Calculated properties

compound	symmetry	case	method	remark	result	lab value
reaction RuO* → Ru* + O* on Ru/Si-terminated CsCl-type RuSi(110)	-	-	harmonic transition-state theory on r2SCAN+rVV10//rev-vdW-DF2	the same calculation in rev-vdW-DF2 missed its lab check on barriers	log10 of the forward rate constant in s⁻¹ (200 °C) 7.7; log10 of the forward rate constant in s⁻¹ (300 °C) 8.5; log10 of the forward rate constant in s⁻¹ (400 °C) 9.1; log10 of the backward rate constant in s⁻¹ (300 °C, per site at unit coverages) 3.9	-
Al2O3 (amorphous, 7.2 surface OH per nm²)	-	Si atom (bonded to 3 H and N) of intact adsorbed SiH3(NEt2), coverage 0.90 × 10¹⁴ cm⁻²	r2SCAN on r2SCAN+rVV10 geometries	one small patch, and a learned potential made the glass; the surface is metastable, as it has a lower form	Bader charge of Si (ground state) 2.73 e; Bader charge of Si (with the core hole, counting its charge) 2.00 e; adsorbate's gain of Bader electrons with the core hole (which overstates the charge transfer) 0.13	-
amorphous InGaZnO4 generated with a cooling rate of 3 K/ps	-	In atom (with a share of the trapped electrons; neighbours O at 2.13, 2.21, 2.24, 2.27 and 2.47 Å; nearest metal In at 2.84 Å; 5.51 Å from the defect) at an O vacancy holding one H (charge -1; as H on metal; the missing O was bonded to 1 In, 1 Ga and 2 Zn; nearest metals Zn at 1.6 Å, Zn at 1.9 Å, Ga at 2.2 Å, In at 2.6 Å and Ga at 3.0 Å)	DFT-r2SCAN	not checked against measurements; a learned potential made the glass; metals trap two of the electrons, and in HSE06 such forms are almost never as stable as charge +1; without the cell's charged background, about 0.2 eV higher per unit of positive charge; with the core hole its sign may differ	initial-state In 1s binding-energy shift (relative to its element's mean in the defect-free film) -0.03 eV; initial-state In 1s binding-energy shift (relative to the same atom without the defect) -0.15 eV	-
the gas-phase reaction Al(EtCp)I2 → AlHI2 + cyclo[C(CHCH3)CHCHCHCH]	-	-	PBE0-D3(BJ)	a bond opens before this saddle, over an unknown barrier	magnitude of the transition state's imaginary frequency 414 cm-1; C-H distance in the transition state (breaking bond) 1.946 Å; Al-C distance in the transition state (breaking bond) 3.056 Å; Al-H distance in the transition state (forming bond) 1.639 Å	-
beta-silicon nitride	P6_3/m	N interstitial, charge 0, spin 1/2, about Cs symmetry, nucleus: N with 3 Si at 1.71 to 1.74 Å, 3.7 Å from the atom with the most spin, mean of 2 alike	DD-PBE0 on HSE06 geometries	-	isotropic ¹⁴N hyperfine coupling a 5.21 MHz; axial ¹⁴N hyperfine coupling b (A∥ = a + 2b) 1.24 MHz; quadrupole coupling eQVzz/h of ¹⁴N -2.32 MHz; net spin on the atom (in its Voronoi cell) 0.021 electrons	-
gas-phase reaction TiCl3(NEtMe) → TiCl3(NHMe) + C2H4	-	-	CCSD(T)//PBE0-D3(BJ)	not checked against measurements	activation enthalpy at 298 K (one step) 295.5 kJ/mol	-
the gas-phase dissociation SiMe(OH)2⁺ → SiMe(OH)⁺ + OH	-	-	ωB97M-V//ωB97X-D3(BJ)	not checked against measurements	dissociation energy at 0 K 5.75 eV	-
pristine (101) facet of anatase TiO2	-	reaction Ti(Me2amd)2* + H(Me2amd)(g) → Ti(Me2amd)3* + H* (on O) (Me2amd = N,N'-dimethylacetamidinate) at a top Ti atom (originally bonded to 5 O), 1.55 nm^2 surface supercell	HSE06-D3(BJ)//r2SCAN+rVV10	not checked against measurements; a state may be metastable	reaction energy of the ligand's uptake -0.13 eV	-
an isolated pair of neutral Zn and Ga atoms	-	lowest electronic state found, relative to the separate atoms	scalar-relativistic MP2	not checked against measurements	interaction energy (1.4 Å apart) 16.17 eV; interaction energy (1.5 Å apart) 10.73 eV; interaction energy (1.6 Å apart) 6.918 eV; interaction energy (1.8 Å apart) 2.745 eV; interaction energy (2 Å apart) 0.891 eV; interaction energy (2.2 Å apart) 0.101 eV	-
hydroxylated monoclinic ZrO2(-111), with 4.5 bridging OH per nm²	-	reaction O-[C4H12NSi]* + MoO2Cl2 → O-MoOCl2(O[C4H12NSi])* at a full inhibitor layer of bis(dimethylamino)dimethylsilane (bound by SiMe2(NMe2)2 + H* → SiC4H12N* + C2H7N; 2.3 per nm²), less one molecule per cell,, 1.33 nm² cell	r2SCAN+rVV10	not checked against measurements; other bonds change too	reaction energy (from the separated reactants to the adsorbed products) -0.79 eV	-
gas-phase dissociative ionization e⁻ + Si(NEtMe)(OMe)3 → Si(OMe)3 + NEtMe⁺ (rearranged) + 2 e⁻	-	-	r2SCAN-D4//ωB97X-D3(BJ)	not checked against measurements	thermochemical threshold energy at 0 K 9.34 eV	-
coincidence interface of B20 CoSi(001) with Ru(0001)	-	5:15 surface unit cells, twist angle 11.6°, in-plane strain in Ru of 2.5% and -1.4%	DFT-r2SCAN	an idealized interface; the interface was relaxed in a higher electronic state	shortest Co-Ru distance across the interface 2.32 Å; shortest Si-Ru distance across the interface 2.28 Å	-
BPSG (Si28B6P4O75 model, Si:B:P = 14:3:2)	-	one N2 molecule	r2SCAN+rVV10	not checked against measurements; the glass is a bond-switching model	solution energy at the lowest site (from the free gas, negative if bound, median over 5 cells) -0.27 eV; solution energy at the lowest site with zero-point energy (from the free gas, negative if bound, median over 5 cells) -0.24 eV	-
diamond cubic Si	Fd-3m	Ta on Si's site	DD-RSH-CAM	spin-orbit coupling matters here, and is left out; less sure for a partly filled d or f shell	transition level above valence band (+1/0) 0.35 eV; transition level below conduction band (+1/0) 0.74 eV; transition level above valence band (0/-1) 0.78 eV; transition level below conduction band (0/-1) 0.30 eV	Si (Fd-3m): defect level above the valence band 0.58 eV (for Ta, donor), defect level below the conduction band 0.43 eV (for Ta, donor), defect level below the conduction band 0.22 eV (for Ta, acceptor)
SiF2 on Ru(0001) with every fcc hollow filled by H	-	molecular adsorbate, areal density 0.99 nm⁻²	r2SCAN+rVV10	a bond of the surface opens	net Bader charge on the adsorbate 0.66 e; work function change on adsorption 0.30 eV	-
the aqueous conversion of [Ce(SO4)2(OH)(H2O)3]⁻ (distorted dodecahedral, singlet, ligand bound by 4 sulfuryl O) to [Ce(SO4)2(OH)(H2O)4]⁻ (capped square antiprismatic, singlet, ligand bound by 4 sulfuryl O)	-	balanced by liquid water; ligand, in any protonation state: sulfate	r2SCAN-D4/SMD//B3LYP-D4 with no outer waters	not checked against measurements	standard Gibbs energy change at 25 °C 10.7 kJ/mol	-